First-principles data

| crystal | space group | functional | remark | energy of formation [eV/atom] |
|---|---|---|---|---|
| TiVSi2 | Immm | RPBE | doubtful: it includes the strain energy of another functional's geometry | -0.37 |